Calculated properties

* AgGeSbO5 (space group No. 33): r2SCAN volume per atom 14 Å3/atom
* Ca3Sc2S5 (space group No. 166): r2SCAN+rVV10 volume per atom 20 Å3/atom
* Mg3PbO (211) surface (space group No. 221): r2SCAN+rVV10 surface formation energy 0.8 J m⁻²
* CsNi2CoO6 (space group P-31m), (0001) surface, no spin: r2SCAN+U+rVV10 (remark: may be polar) surface formation energy 1.1 J m⁻²
* Ag2MgGeTe4 (space group No. 82): strained cells' stresses (r2SCAN) P-wave modulus (AMSET input) 60 GPa
* Rb3LaMo2O8 (space group P21): r2SCAN+U volume per atom 18 Å3/atom
* ScHfCu4 (space group No. 123): PBEsol intrinsic resistivity at 300 K 27 μΩ cm
* MgNbCoB6 (space group No. 51): PBEsol incompressibility 235 GPa
* Ca9Sn3Si4O16I8 (space group No. 1): HSE06 calculated band-gap energy (incl. SOC) 4.29 eV
* Hg2TaNbS4 (space group Pm): r2SCAN+rVV10 largest atomic magnetic moment 0.25 μB, μ_0M 0.00 T, Fermi-level spin polarization magnitude 0.00 %, min(E_non-FM) − E_FM -16 meV per magnetic atom
* KGeB3 (space group No. 166): DD-r2SCANH with spin-orbit coupling calculated bandgap 3.3 eV
* Sc2FeCu (space group No. 225): r2SCAN E_f -0.1 eV/atom